DFT results

Task: estimate the r²SCAN result for Nb₇C₂ (P2₁).
Answer: heat of formation -0.36 eV atom⁻¹

Q: What does r²SCAN give for the (001) face of MgB₁₂H₉ (Cm) (remark: may be polar)?
A: The surface energy per unit area is 0.54 J m⁻².